First-principles data

| Crystal | Space group | Functional | Result |
|---|---|---|---|
| As2Hg3O6 | P-31m, #162 | hybrid DFT (HSE06) | calculated band gap 2.0 eV |
| CsF4Mn | P4/mmm, #123 | r²SCAN+U | ρ 4.35 g/cc; ΔE vs. competing phases 21 meV/atom |